Simulation summary

[HSE06-D3(BJ)//r2SCAN+rVV10] Si(100)-(2×1):H with one H per dimer atom, etch step (*Si)2(*SiH)SiF + HF(g) → (*Si)(*SiH)SiF2 + *SiH (HF breaking the Si-Si back bond; doped with As; As in place of a subsurface Si, two bonds from the site), 1.18 nm² cell (remark: a state is metallic, and so sensitive to the k-mesh; its electronic state is in doubt; its k-points omit Γ, so the gap may be too wide): theoretical energy gap Eg of the thin slab with its surface states prior to the reaction = 0.00 eV, theoretical gap between the highest occupied and lowest unoccupied levels of the thin slab at the TS, including surface states = 0.00 eV
[HSE06-D3(BJ)//r2SCAN+rVV10] α-cristobalite SiO2(101) surface with 4.9 single silanols/nm², etch step (*O)2SiF2 + COF2(g) → (*O)SiF3 + *OCOF (COF2 breaking the Si-O back bond; once the site has reacted with 1 HF), 1.63 nm² cell: theoretical energy gap Eg of the thin slab with its surface states prior to the reaction = 7.72 eV, vacuum-referenced highest occupied eigenvalue of the slab prior to the step = -9.14 eV, lowest unoccupied level of the slab relative to the vacuum level before reaction = -1.41 eV, theoretical gap between the highest occupied and lowest unoccupied levels of the thin slab at the TS, including surface states = 7.70 eV, theoretical electronic gap of the thin slab model with surface-bound products, counting surface states = 7.57 eV